Simulation summary

PbSnGe2Si8 (space group P1, No. 1) by PBEsol (remark: doubtful: it relaxed to a cell whose proportions differ from the given one's by over 8%) => isotropic aggregate VS 3.381 km/s, Debye temperature (elastic) 393.6 K
Al4Co5Ge (space group P4/mmm, No. 123) by r²SCAN => isotropic aggregate VS 3.804 km/s, Debye temperature (elastic) 559.2 K
Pb2CsFrF6 (space group Fm-3m, No. 225) by PBEsol => isotropic aggregate VS 1.644 km/s, Debye temperature (elastic) 194.4 K
Zn4S2SeTe (space group Amm2) by PBEsol => isotropic aggregate VS 2.424 km/s, Debye temperature (elastic) 287.6 K
Zn3V2O8 (space group P-1) by PBEsol => isotropic aggregate VS 2.545 km/s, Debye temperature (elastic) 367.7 K
Rh2CuNb3 (space group C2/m, No. 12) by PET-OMat-S (machine-learned potential) => isotropic aggregate VS 2.444 km/s, Debye temperature (elastic) 327.3 K
AlGaIn3As5 (space group Cm, No. 8) by r²SCAN => isotropic aggregate VS 2.583 km/s, Debye temperature (elastic) 288.6 K
Ca4PI5 (space group C2/m, No. 12) by HSE06 => isotropic aggregate VS 1.783 km/s, Debye temperature (elastic) 177.1 K
BiLaCs2Se4 (space group P2/m, No. 10) by PBEsol => isotropic aggregate VS 1.807 km/s, Debye temperature (elastic) 184.9 K
Cd4SSe2Te (space group Cm) by PBEsol => isotropic aggregate VS 1.666 km/s, Debye temperature (elastic) 182.7 K
W2Co6AlCu3 (space group I4mm) by PET-OMat-S (machine-learned potential) => isotropic aggregate VS 2.745 km/s, Debye temperature (elastic) 398.7 K
Al3P2As (space group I-4m2, No. 119) by PBEsol => isotropic aggregate VS 3.927 km/s, Debye temperature (elastic) 470.1 K
Sn3HfS8 (space group P2, No. 3) by PBEsol => isotropic aggregate VS 2.311 km/s, Debye temperature (elastic) 276.1 K
Bi2Mg2S4BrCl (space group Cm, No. 8) by HSE06 => isotropic aggregate VS 2.159 km/s, Debye temperature (elastic) 248.0 K
beta-NbH by PBEsol => isotropic aggregate VS 3.020 km/s, Debye temperature (elastic) 466.8 K
Ga2Li2SeS3 (space group C2, No. 5) by SevenNet-l3i5+D3(BJ) (machine-learned potential) => isotropic aggregate VS 2.361 km/s, Debye temperature (elastic) 289.2 K